Simulation summary

Task: estimate the DFT-HSE06 result for a Si vacancy near the HfO2/Si(001) interface (1.6 Å into the Si from interface 2, the lower (001) face of Si against HfO2, at a site bonded to 4 Si) (remark: one site in one model; the defect moves or rebonds away from this site; includes a wider rearrangement of the stack; not converged with the cell's size; this method missed its lab check).
Answer: vertical charge transition level above the Si VBM (charge +2 → +1) 0.59 eV, structural relaxation energy after vertical charging, q = +2 to q = +1 0.25 eV, vertical charge transition level above the Si VBM (charge +1 → +2) 0.08 eV, structural relaxation energy after vertical charging, q = +1 to q = +2 0.26 eV and mass-weighted structural difference between the equilibrium geometries in charge states +2 and +1 2.8 amu^½ Å

Q: What does DFT-HSE06 give for a Si vacancy near the interface of SiO2 on Si(111) (8.0 Å into the Si from interface 1, at a site bonded to 4 Si) (remark: one site in one model; one charge is only metastable; this method missed its lab check)?
A: The vertical charge transition level above the Si VBM (charge +1 → 0) is 0.31 eV, the structural relaxation energy after vertical charging, q = +1 to q = 0 is 0.32 eV and the mass-weighted structural difference between the equilibrium geometries in charge states +1 and 0 is 5.6 amu^½ Å.